First-principles data

Task: estimate the AFQMC on the volume (with the RPA's size correction) result for rhombohedral SnGeTe$_2$ (R3m).
Answer: volume by AFQMC 29.79 Å³ per atom, correction by AFQMC to the volume 0.8 % and bulk modulus by AFQMC 31 GPa